First-principles data

crystal & space group & method & ε′(633 nm) & imaginary permittivity ε″ at 633 nm \\
\hline
TbRhIn5 & P4/mmm & r2SCAN meta-GGA & -0.62 & 25 \\
Cu$_2$AlTeSe$_2$ & Cmc2$_1$ & r2SCAN meta-GGA & 4.3 & 0.86 \\
CaLaInAl & F-43m & r2SCAN meta-GGA & -2.3 & 31 \\
Ti4C2S & Cmcm & r2SCAN meta-GGA & -0.23 & 18 \\